First-principles data

Task: estimate the DFT-LDA result for Ta2Ru5Co [P4/mmm].
Answer: density of electronic states g(E) within roughly 0.2 eV on either side of the Fermi level 1.162 states/eV per atom

Task: estimate the rMS-RPBEl result for ReSe₄Zr [Cmmm, orthorhombic] (on the lattice of ReTiSe4).
Answer: density of electronic states g(E) within roughly 0.2 eV on either side of the Fermi level 0.793 states/eV per atom

Q: What does HSE06 hybrid DFT give for Al₅CoNiRu₃ [P4mm, tetragonal] (at 8 GPa)?
A: The density of electronic states g(E) within roughly 0.2 eV on either side of the Fermi level is 0.287 states/eV per atom.

Task: estimate the OFR2 result for C₂Hf₃ [P-3m1, trigonal].
Answer: density of electronic states g(E) within roughly 0.2 eV on either side of the Fermi level 0.509 states/eV per atom

Q: What does OFR2 give for Au₅BiS₄ [P-1, triclinic]?
A: The density of electronic states g(E) within roughly 0.2 eV on either side of the Fermi level is 0.039 states/eV per atom.

Q: What does N12 give for TaHf2Cr4Mo [Pmmm]?
A: The density of electronic states g(E) within roughly 0.2 eV on either side of the Fermi level is 1.144 states/eV per atom.

Q: What does r2SCAN meta-GGA give for CoNiTi₆ [P-6m2, hexagonal]?
A: The density of electronic states g(E) within roughly 0.2 eV on either side of the Fermi level is 1.346 states/eV per atom.

Task: estimate the vdW-DF2 result for AgNb₆Pd₃ [Amm2, orthorhombic].
Answer: density of electronic states g(E) within roughly 0.2 eV on either side of the Fermi level 0.772 states/eV per atom

Task: estimate the SCAN+rVV10 result for Co₄Mo₃Sn₂ [P-3m1, trigonal] (+2.25% shear strain between [1-100] and [0001]).
Answer: density of electronic states g(E) within roughly 0.2 eV on either side of the Fermi level 0.497 states/eV per atom, spin polarisation in the vicinity of the Fermi level 34.93 % and max. atomic spin moment m_s 1.619 μB

Q: What does HSE06 hybrid DFT give for C₃SiTaTi₅ [P3m1, trigonal]?
A: The density of electronic states g(E) within roughly 0.2 eV on either side of the Fermi level is 0.361 states/eV per atom.

Q: What does HISS give for CrGa₃ [I4/mmm, tetragonal] (remark: not the ground state)?
A: The density of electronic states g(E) within roughly 0.2 eV on either side of the Fermi level is 0.324 states/eV per atom, the spin polarisation in the vicinity of the Fermi level is -0.71 % and the max. atomic spin moment m_s is 4.045 μB.

Task: estimate the SCAN result for TaNb2P3 [Immm] (at 3 GPa).
Answer: density of electronic states g(E) within roughly 0.2 eV on either side of the Fermi level 0.608 states/eV per atom

Task: estimate the optB86b-vdW result for L12 AgCu₃ [Pm-3m, cubic] (on the lattice of PdCu3) (remark: doubtful: the k-mesh, or the interpolation on it, may be too coarse).
Answer: density of electronic states g(E) within roughly 0.2 eV on either side of the Fermi level 0.328 states/eV per atom and average Fermi velocity 8.974 10⁵ m/s

Q: What does DFT (PBEsol) give for SnZn₆ [R-3m, rhombohedral] (on the lattice of Ag6Sn)?
A: The density of electronic states g(E) within roughly 0.2 eV on either side of the Fermi level is 0.371 states/eV per atom.

Task: estimate the DFT-LDA result for ScPdCu3Ni [R3m].
Answer: density of electronic states g(E) within roughly 0.2 eV on either side of the Fermi level 0.424 states/eV per atom

Q: What does r2SCAN meta-GGA give for ScHfNi4Al2 [P-6m2]?
A: The density of electronic states g(E) within roughly 0.2 eV on either side of the Fermi level is 0.701 states/eV per atom, the Hill-averaged shear modulus G_H is 58.39 GPa, the VRH-averaged elastic modulus E is 154.5 GPa, the second-order elastic constant C11 is 237.1 GPa, the second-order elastic constant C12 is 115.4 GPa and the second-order elastic constant C13 is 101.0 GPa.

Q: What does DFT (PBEsol) give for CuRu₄ [Immm, orthorhombic] (+2.4% biaxial strain in the (001) plane, other dimensions held)?
A: The density of electronic states g(E) within roughly 0.2 eV on either side of the Fermi level is 1.103 states/eV per atom, the strain energy is 31.46 meV per atom and the average in-plane stress (tensile positive) is 15.19 GPa.

Q: What does DFT (PBEsol) give for CuErO₃ [R-3c, rhombohedral] (remark: not the ground state)?
A: The density of electronic states g(E) within roughly 0.2 eV on either side of the Fermi level is 0.613 states/eV per atom, the spin polarisation in the vicinity of the Fermi level is -60.84 % and the max. atomic spin moment m_s is 2.822 μB.

Task: estimate the r2SCAN meta-GGA result for Mn₃Sn [Pm-3n, cubic] (on the lattice of V3Sn) (remark: doubtful: two programs disagree under PBEsol).
Answer: density of electronic states g(E) within roughly 0.2 eV on either side of the Fermi level 0.544 states/eV per atom

Q: What does AM05 give for MnFe3S4 [P-42m]?
A: The density of electronic states g(E) within roughly 0.2 eV on either side of the Fermi level is 0.756 states/eV per atom, the spin polarisation in the vicinity of the Fermi level is -22.42 % and the max. atomic spin moment m_s is 1.111 μB.

Task: estimate the HSE06 hybrid DFT result for Cu₃MoSe₄ [P-43m, cubic] (remark: doubtful: a missing or small moment may come from starting with too little spin, or none).
Answer: density of electronic states g(E) within roughly 0.2 eV on either side of the Fermi level 0.687 states/eV per atom

Q: What does HSE06 hybrid DFT give for AuBa₆In [I4/mmm, tetragonal]?
A: The density of electronic states g(E) within roughly 0.2 eV on either side of the Fermi level is 0.918 states/eV per atom.

Q: What does r2SCAN meta-GGA give for Ag₂CuGa₂ [C2/m, monoclinic]?
A: The density of electronic states g(E) within roughly 0.2 eV on either side of the Fermi level is 0.281 states/eV per atom.

Q: What does r2SCAN meta-GGA give for MgO₆PbVZn [R3, rhombohedral]?
A: The density of electronic states g(E) within roughly 0.2 eV on either side of the Fermi level is 0.364 states/eV per atom.

Q: What does r2SCAN meta-GGA give for Ir₄NiRh₅ [P4/mmm, tetragonal]?
A: The density of electronic states g(E) within roughly 0.2 eV on either side of the Fermi level is 1.188 states/eV per atom.

Q: What does v2-sregTM give for TiPtSe2Te2 [P-3m1]?
A: The density of electronic states g(E) within roughly 0.2 eV on either side of the Fermi level is 0.288 states/eV per atom.

Q: What does r2SCAN meta-GGA give for Ta6FeBi2 [P-62m] (on the lattice of Ta6FeSb2)?
A: The density of electronic states g(E) within roughly 0.2 eV on either side of the Fermi level is 0.579 states/eV per atom.

Task: estimate the DFT (PBEsol) result for AuNiPd₄Sn₂ [Pmmm, orthorhombic] (on the lattice of Pd4NiCuSn2).
Answer: density of electronic states g(E) within roughly 0.2 eV on either side of the Fermi level 0.387 states/eV per atom

Task: estimate the MGGAC result for Co₇Pd₂ [P-62m, hexagonal].
Answer: density of electronic states g(E) within roughly 0.2 eV on either side of the Fermi level 0.820 states/eV per atom, spin polarisation in the vicinity of the Fermi level -69.89 % and max. atomic spin moment m_s 2.001 μB

Q: What does DFT (PBEsol) give for CoMn₄Ni₄Pt [P4/m, tetragonal] (+3% biaxial strain in the (001) plane, other dimensions held) (remark: not the ground state)?
A: The density of electronic states g(E) within roughly 0.2 eV on either side of the Fermi level is 1.011 states/eV per atom, the spin polarisation in the vicinity of the Fermi level is 15.29 %, the max. atomic spin moment m_s is 3.227 μB, the strain energy is 21.49 meV per atom and the average in-plane stress (tensile positive) is 8.961 GPa.

Q: What does r2SCAN meta-GGA give for Cu2AgIn4 [R-3m]?
A: The density of electronic states g(E) within roughly 0.2 eV on either side of the Fermi level is 0.346 states/eV per atom, the Hill-averaged shear modulus G_H is 26.52 GPa, the VRH-averaged elastic modulus E is 70.72 GPa, the second-order elastic constant C11 is 98.65 GPa, the second-order elastic constant C12 is 57.75 GPa and the second-order elastic constant C13 is 50.70 GPa.

Task: estimate the vdW-DF2 result for RuSb [Pnma, orthorhombic] (+2.4% biaxial strain in the (010) plane).
Answer: density of electronic states g(E) within roughly 0.2 eV on either side of the Fermi level 0.986 states/eV per atom, strain energy 9.998 meV per atom and average in-plane stress (tensile positive) 3.157 GPa